Calculated properties

orthorhombic Ta2W3C2N3 (space group #38), -4.5% biaxial strain in the (010) plane
functional: r2SCAN meta-GGA
volume: 9.9 Å³ per atom

Co2Cu4Al (space group C2/m)
functional: DFT (PBEsol)
shortest distance from Co to its first shell of neighbours: 2.384 Å
longest distance from Co to its first shell of neighbours: 2.655 Å

Ba2CaNbSe6 (space group C2/m)
functional: vdW-DF
density of states within about 0.2 eV of the Fermi level: 0.458 states/eV per atom

HfGeSi2O8 (space group P3), -1.6% biaxial strain in the (0001) plane
functional: DFT (PBEsol)
hole mass (harmonic mean over directions): 2.396 m_e
energy relative to the unstrained cell: 1.743 meV/atom
mean in-plane stress, positive in tension: -0.674 GPa